formula	space group	functional	result
Sc5Ge2	No. 15	DFT-r2SCAN	elongation of the equilibrium shape 1.04; flatness of the equilibrium shape 1.04; share of the equilibrium shape on its main form of face 20 %; mean surface energy of the equilibrium shape 1.324 J/m²; formation energy of a 5 nm particle -0.418 eV per atom; sphericity of the equilibrium shape 0.96
Sc3TiNi4	P4/mmm	DFT-r2SCAN	elongation of the equilibrium shape 1.04; flatness of the equilibrium shape 1; mean surface energy of the equilibrium shape 1.55 J/m²; formation energy of a 5 nm particle -0.248 eV per atom; sphericity of the equilibrium shape 0.92
Ti3P-type Nb3Si	P42/n	DFT-r2SCAN	elongation of the equilibrium shape 1.07; flatness of the equilibrium shape 1; share of the equilibrium shape on its main form of face 30 %; mean surface energy of the equilibrium shape 2.431 J/m²; formation energy of a 5 nm particle -0.159 eV per atom; sphericity of the equilibrium shape 0.96
HfPtGa	P-62c	DFT-r2SCAN	elongation of the equilibrium shape 1; flatness of the equilibrium shape 1.17; share of the equilibrium shape on its main form of face 46.5 %; mean surface energy of the equilibrium shape 1.87 J/m²; formation energy of a 5 nm particle -0.793 eV per atom; sphericity of the equilibrium shape 0.96